Computed values

When Ca on Al's site next to La on Al's site in alpha-Al2O3 [R-3c] (in its lowest form at each charge) is calculated with DD-r²SCAN (remark: not checked against measurements), the relaxation volume ΔV$_{rel}$ of the -1 charge state, Fermi energy at the valence band edge is 29.3 Å3, the V$_{rel}$ (q = -1, E$_{F}$ = CBM) is 21.3 Å3, the dΔE_f/dε for (001) in-plane biaxial strain (positive in tension), q = -1, ε$_{F}$ = 0 at the VBM is -1149 meV/%, the lowest slope of formation energy vs. tensile strain among defect orientations, uniaxial stress along [100], charge -1, Fermi level at the valence band maximum is -432 meV/% and the max. dE_f/dε over orientations (uniaxial stress ∥ [100], tensile ε > 0, q = -1, E$_{F}$ = E$_{VBM}$) is -391 meV/%.